DFT results

Zr3Sc in P4/mmm, #123 by HSE06 hybrid DFT -> heat of formation 0.07 eV per atom
Zn3Se2Te in P3m1 by PBEsol+U+D4 -> electron band mass 0.09 m₀
GaYH6 in R-3m, #166 by r2SCAN meta-GGA -> electronic density of states near the Fermi level (within about 0.2 eV) 0.068 states/eV per atom
ZnCdLi2Sb2 in R3m, #160 by DFT (PBEsol) -> θ_D from the mean sound velocity 255.8 K
In2Zn2ScLu3 in I4mm, #107 by rev-vdW-DF2 (remark: doubtful: it includes the strain energy of another functional's geometry) -> heat of formation -0.40 eV per atom
HgCd3SeS2Te in Cm, #8 by DFT (PBEsol) -> heat of formation -0.45 eV per atom
Nb2TaHfN4 in P4mm, #99 by DFT-LDA (remark: doubtful: it includes the strain energy of another functional's geometry) -> heat of formation -1.81 eV per atom
AlWSe4 in Cmmm, #65 by vdW-DF-cx -> calculated electronic band gap 0.00 eV
In4N2PSb in P3m1, #156, (0001)-plane biaxial strain: -3% by CHGNet 0.3.0 (machine-learned potential) (remark: doubtful: it relaxed to a cell whose proportions differ from the given one's by over 8%) -> volume per atom 21.4 A^3/atom
Ni2MoW in Pm, #6 by DFT (PBEsol) (remark: without LO-TO splitting) -> highest Γ-point phonon frequency 285 cm^-1
CuPdLa2Ge2 in P-6m2, #187, lattice parameters set to La2NiCuGe2 values by LAK -> electronic density of states near the Fermi level (within about 0.2 eV) 0.338 states/eV per atom
MgSc4Zr in P4/mmm by r2SCAN meta-GGA -> ρ_0 × λ (∥ c) 26.30 10⁻¹⁶ Ω m²
AgGeSb in P213, #198 by r2SCAN meta-GGA (remark: without LO-TO splitting) -> highest Γ-point phonon frequency 170 cm^-1
CuIr2Ag in P4/mmm, #123 by r2SCAN meta-GGA -> crystal density 16.04 g/cm³, average distance from each atom to its closest neighbor 2.640 Å, lattice parameter a 2.659 Å, c 8.138 Å, average of the 12 shortest interatomic distances from the Ag site 2.828 Å
CuCd3 in Pmm2, #25, lattice parameters set to Ag3Cu values by HSE06 hybrid DFT (remark: doubtful) -> average band velocity magnitude at E_F 13.26 10⁵ m/s
B2S3 in Cmc21, #36 by MACE-MPA-0 (machine-learned potential) -> Voigt–Reuss–Hill shear modulus 46.58 GPa, isotropic Young's modulus in the Voigt–Reuss–Hill (VRH) scheme 115.4 GPa, Poisson's ratio (Voigt–Reuss–Hill average) 0.238, polycrystalline longitudinal sound velocity 7.138 km/s, speed of sound (shear waves, polycrystal) 4.184 km/s, θ_D from the mean sound velocity 563.8 K